DFT results

When CuNiZrSi$_{2}$ in I$\bar{4}$m2, tetragonal (-1.2% uniaxial strain along [100]) is calculated with DFT (PBEsol), the DOS within ~0.2 eV of E$_{F}$ is 0.283 states/eV per atom, the strain energy E$_{s}$ is 1.218 meV atom⁻¹ and the uniaxial normal stress (compression negative) is -2.300 GPa.
We ran HSE06 hybrid DFT on GaRhRuSc in F$\bar{4}$3m, cubic and found that its DOS within ~0.2 eV of E$_{F}$ is 0.433 states/eV per atom, its average Fermi velocity is 6.493 10⁵ m/s, its G$_{VRH}$ is 84.97 GPa, its Young's modulus (Voigt–Reuss–Hill average) is 221.0 GPa, its elastic stiffness c11 is 305.8 GPa and its elastic stiffness c12 is 124.2 GPa.